dehydrated amorphous SiO2 with strained, exposed Si sites and 1.4 free OH/nm², surface Si atom (bonded to 3 O, and to O of the adsorbate; 1.2 Å below the adsorbate-free surface's top heavy atom) beside reacted iPrOH (split into C3H7O (on Si) and H (on O)), adsorbate coverage of 0.69 per nm²; r2SCAN on r2SCAN+rVV10 geometries (remark: one small patch, and a learned potential made the glass; the surface is metastable, as it has a lower form; other products may be lower); initial-state Bader charge of Si (no core hole): 3.21 e; Bader charge on Si in the core-hole state, including the charge of the hole: 3.43 e
β-Si3N4 (0001) surface without adsorbates, Si atom (in C4H11NSi; bonded to 2 C and N, and to N of the surface) of reacted SiMe3(NMe2) (split into C4H11NSi (on N and Si), H (on N) and CH3 (on Si)), adsorbate coverage of 0.67 per nm²; r2SCAN on r2SCAN+rVV10 geometries (remark: the surface is metastable, as it has a lower form; other products may be lower); initial-state Bader charge of Si (no core hole): 2.81 e; Bader charge on Si in the core-hole state, including the charge of the hole: 2.00 e; change in adsorbate Bader electron population from the ground state to the core-hole state (overestimates electron transfer): 0.48
Si(100)-(2×1) with one NH2 and one H coadsorbed on each dimer in a non-alternating arrangement along the row, surface Si atom (bonded to H and 2 Si, and to F of the adsorbate; 1.6 Å below the adsorbate-free surface's top heavy atom) beside reacted F2 (split into 2 × F (on Si)), adsorbate coverage of 0.85 per nm²; r2SCAN on r2SCAN+rVV10 geometries (remark: other products may be lower); initial-state Bader charge of Si (no core hole): 1.35 e; Bader charge on Si in the core-hole state, including the charge of the hole: 0.51 e